r²SCAN+rVV10 run on individual Cu adatom on a one-atom-thick Co overlayer lattice-matched to its Cu(100) substrate (remark: not checked against measurements; the program warned about an electronic state; the added element's arrangement is assumed) finished: surface exchange barrier = 0.849 eV